Simulation summary

Task: estimate the r2SCAN+D3(BJ) result for C6H8N10O10 (space group P-1) (at 1.5 GPa).
Answer: electron effective mass 3.92 m_0

Q: What does HSE06+D3 give for C6H6TlIO2 (space group P-1) (cell parameters taken from C6H6AlIO2)?
A: The electron effective mass is 0.92 m_0.

Q: What does r2SCAN give for Mg2SnS4 (space group Fd-3m)?
A: The electron effective mass is 0.16 m_0.

Q: What does r2SCAN+rVV10 give for AgK5O2Se (space group P4/mmm) (uniaxial [001] strain of +2%, laterally clamped) (remark: doubtful)?
A: The electron effective mass is 1.15 m_0.

Task: estimate the r2SCAN+SOC result for La2SiO5 (space group C2/c) (-3% biaxial strain in the (001) plane).
Answer: electron effective mass 0.82 m_0

Q: What does PBEsol give for 21H-CSi (biaxially strained by -1% in the (0001) plane)?
A: The electron effective mass is 0.49 m_0.
When unstrained CSi (phase not stated) is measured, the electron mass is 0.6 m_e.

Task: estimate the HSE06+D3(BJ) result for C6H9N3S2 (space group P2_1) (biaxially strained by +3% in the (001) plane).
Answer: electron effective mass 1.88 m_0

Q: What does PBEsol give for Sr2OTe (space group P4/nmm) (at 4 GPa)?
A: The electron effective mass is 0.32 m_0.

Q: What does PBEsol give for Cu2O2Sr (space group I4_1/amd) (uniaxial [110] strain of +2.25%, laterally clamped)?
A: The electron effective mass is 0.34 m_0.

Task: estimate the vdW-DF2 result for FGaS (space group P3m1) (at 1 gigapascals).
Answer: electron effective mass 0.27 m_0

Q: What does PBEsol give for BaO3Ti (space group P3m1)?
A: The electron effective mass is 1.64 m_0.
In the lab, BaO3Ti (P4mm) shows an electron mass of 6.5 m_e.

Task: estimate the r2SCAN result for Ruddlesden–Popper O7Sr3Ti2 (space group I4/mmm).
Answer: electron effective mass 0.64 m_0